| formula | functional | Ge–S internuclear separation for the new bond in the first-listed product [angstrom] | Mayer bond order (MBO) of the newly formed Ge–S bond in the first product | first product's Hirshfeld charge on germanium [e] | H–H bond distance (new bond, second product) [angstrom] | Mayer bond index for the second product's new H-H bond |
|---|---|---|---|---|---|---|
| the gas-phase protolysis GeH4 + CH3SH → GeH3SCH3 + H2 | ωB97X-D3(BJ) | 2.20 | 1.05 | 0.27 | 0.76 | 1.00 |